crystal & symmetry & case & method & remark & result \\
\hline
cubic Ti-Co-Rh-Sn compound Ti₂Co₃RhSn₂ & Pn-3m, No. 224 & - & DFT-r2SCAN & - & ΔEf -0.46 eV/atom \\
monoclinic barium yttrium sulfide (Ba₂Y₂S₅) & P2₁/m, No. 11 & - & DFT-r2SCAN & - & ρ 4.05 g/cm^3; energy above the lowest-energy combination of other phases 98 meV atom⁻¹; atomisation energy per atom 5.39 eV/atom \\
pentahydrite (MgSO₄·5H₂O) & - & - & r2SCAN+rVV10 & - & shear modulus 19 GPa; modulus of elasticity 50 GPa \\
orthorhombic CaPd₂O₂(SeO₄) & Pnma, No. 62 & - & DFT-r2SCAN & - & theoretical band gap 1.05 eV \\
orthorhombic Ta₂ON₂ & Imm2, No. 44 & - & DFT-r2SCAN & - & theoretical band gap 0.00 eV \\
tetragonal aluminum titanium sulfide (Al₂TiS₄) & P-4m2, No. 115 & - & r2SCAN+rVV10 & - & volume per atom 18.0 Å^3/atom \\
Zr2PtIn2 & I41/amd & - & DFT-r2SCAN & - & net magnetic moment μ 0.00 μB per atom \\
rhombohedral In(NH₃)F₃ & R3c, No. 161 & - & DFT-r2SCAN & - & volume per atom 9.0 Å^3/atom \\
tetragonal cadmium gallium tin arsenide (CdGa₂SnAs₄) & I-42m, No. 121 & - & DFT-HSE06 & - & theoretical minimum vertical gap between the valence and conduction bands 0.63 eV \\
hexagonal Zr-Ti-V-Mn compound ZrTiVMn₃ & P6₃mc, No. 186 & - & DFT-r2SCAN & - & ΔEf -0.15 eV/atom \\
L12 NbRh₃ & - & - & DFT-r2SCAN & - & shear modulus 159 GPa; modulus of elasticity 399 GPa \\
orthorhombic barium palladium scandium oxide (BaPdSc₂O₆) & Pnma, No. 62 & - & DFT-r2SCAN & - & ΔEf -2.66 eV/atom \\
β-strontium hafnium sulfide & - & - & r2SCANh & - & theoretical minimum vertical gap between the valence and conduction bands 1.56 eV; theoretical Eg^SOC 1.56 eV; ρ 5.28 g/cm^3; energy above the lowest-energy combination of other phases -20 meV atom⁻¹ \\
rhombohedral indium aluminum tin nitride (InAlSn₃N₄) & R3m, No. 160 & - & r2SCAN+rVV10 & - & net magnetic moment μ 0.00 μB per atom \\
Mg5VO6 & C2/m & - & r2SCAN+U & - & shear modulus 129 GPa; modulus of elasticity 310 GPa \\
orthorhombic Ta-Nb-Ir compound Ta₆Nb₅Ir & Immm, No. 71 & - & DFT-r2SCAN & - & ρ 13.74 g/cm^3; energy above the lowest-energy combination of other phases 10 meV atom⁻¹; atomisation energy per atom 7.43 eV/atom; electronic density of states at the Fermi level N(EF) 0.93 per eV per atom \\
monoclinic aluminum bismuth phosphide (Al₅BiP₄) & Cm, No. 8 & - & r2SCAN+rVV10 & - & volume per atom 21.4 Å^3/atom \\
tetragonal barium hafnium oxide (Ba₃HfO₅) & P4/ncc, No. 130 & - & DFT-r2SCAN & - & theoretical minimum vertical gap between the valence and conduction bands 3.33 eV \\
monoclinic manganese scandium oxide (MnScO₃) & Cm, No. 8 & - & DFT-r2SCAN & - & volume per atom 11.1 Å^3/atom \\
rhombohedral Fe-Rh-Bi compound FeRh₃Bi₁₂ & R-3, No. 148 & - & DFT (LDA) & - & ΔEf -0.07 eV/atom \\
SrInAlO4 & P212121 & - & DFT-r2SCAN & - & ρ 5.28 g/cm^3; energy above the lowest-energy combination of other phases 71 meV atom⁻¹; atomisation energy per atom 5.45 eV/atom \\
Ba2PF & P4/nmm & - & DFT-r2SCAN & - & ρ 4.67 g/cm^3; energy above the lowest-energy combination of other phases 169 meV atom⁻¹; atomisation energy per atom 4.26 eV/atom \\
Sn2RuSe6 & I4/mmm & - & r2SCAN+rVV10 & - & ρ 6.48 g/cm^3; energy above the lowest-energy combination of other phases 308 meV atom⁻¹; atomisation energy per atom 3.49 eV/atom; electronic density of states at the Fermi level N(EF) 0.38 per eV per atom \\
orthorhombic copper zinc gallium sulfide (CuZnGaS₃) & C222₁, No. 20 & - & DFT-r2SCAN & the crystal is unstable & energy released on O₂ uptake 4.09 eV per molecule \\
ZrRu2O6 & Pbcn & - & DFT-r2SCAN & - & max. atomic moment 0.90 μB; magnetization 0.00 T; energetic preference for ferromagnetism over the lowest-lying alternative ordering -95 meV per magnetic atom \\
monoclinic tungsten carbide (W₃C₂) & Pm, No. 6 & - & DFT-r2SCAN & - & ρ 16.47 g/cm^3; energy above the lowest-energy combination of other phases 75 meV atom⁻¹; atomisation energy per atom 7.89 eV/atom; electronic density of states at the Fermi level N(EF) 0.21 per eV per atom \\
orthorhombic strontium copper oxide (Sr₂Cu₂O₅) & Pbam, No. 55 & double counting: following, bands: pbesol, kelvin: 600 & PBEsol+DMFT at 600 K, paramagnetic & - & gap in the paramagnetic DMFT spectral function 0.0 eV; DFT+DMFT mass enhancement factor 1.12; γ per formula unit (DMFT) 3.2 mJ/(mol K²); largest long-lived local moment of the paramagnet along a single axis from dynamical mean-field theory 0.04 μB; highest DMFT-calculated instantaneous local moment along the quantization axis 0.85 μB \\
orthorhombic tantalum niobium oxide (Ta₂NbO₈) & Cmm2, No. 35 & - & DFT-r2SCAN & the magnetic order is undecided & max. atomic moment 0.27 μB; magnetization 0.07 T; magnitude of the spin polarization at the Fermi level 86 %; energetic preference for ferromagnetism over the lowest-lying alternative ordering 1 meV per magnetic atom \\
monoclinic Ni-Au-Sn-Bi compound NiAuSn₂Bi₄ & C2/m, No. 12 & - & r2SCAN+rVV10 & - & ρ 10.07 g/cm^3; energy above the lowest-energy combination of other phases 40 meV atom⁻¹; atomisation energy per atom 3.30 eV/atom; electronic density of states at the Fermi level N(EF) 0.35 per eV per atom \\
triclinic barium scandium chromium nitride (Ba₂ScCrN₄) & P-1, No. 2 & - & DFT-r2SCAN & - & ΔEf -1.11 eV/atom \\
triclinic copper iridium oxide (Cu₂IrO₅) & P-1, No. 2 & - & DFT-r2SCAN & - & ρ 7.90 g/cm^3; energy above the lowest-energy combination of other phases 90 meV atom⁻¹; atomisation energy per atom 4.31 eV/atom; electronic density of states at the Fermi level N(EF) 0.27 per eV per atom \\
orthorhombic zirconium germanide (Zr₂Ge) & Fddd, No. 70 & - & DFT-r2SCAN & - & volume per atom 20.1 Å^3/atom \\